Simulation summary

Co2FeSb in I4/mmm by PBEsol -> electronic density of states near the Fermi level (within about 0.2 eV) 1.007 states/eV per atom, average band velocity magnitude at E_F 2.643 10⁵ m/s, spin polarization near the Fermi level -48.72 %, VRH shear modulus G 61.24 GPa, Hill-averaged Young's modulus 165.1 GPa, C11 249.4 GPa
Sn2GaCuO6 in R3 by r2SCAN (remark: doubtful: the average over energy may be far from the value at the Fermi level itself, and can even change the other way) -> electronic density of states near the Fermi level (within about 0.2 eV) 0.733 states/eV per atom
tungsten mononitride in Pm-3m, under biaxial strain of +2% in the (001) plane by HSE06 -> electronic density of states near the Fermi level (within about 0.2 eV) 0.210 states/eV per atom, strain energy 26.13 meV per atom, direction-averaged in-plane stress σ_ip (positive for tension) 17.63 GPa
InCuSi2O6 in R32 by optB86b-vdW -> electronic density of states near the Fermi level (within about 0.2 eV) 0.459 states/eV per atom